Simulation summary

With r2SCAN, we obtain for Ni9Ga2Te (P4/mmm) a net magnetic moment μ of 0.16 μ_B/atom.

Calculations on Ruddlesden-Popper SrLa2Al2O7 with r2SCAN yield an electron band mass of 0.94 m₀.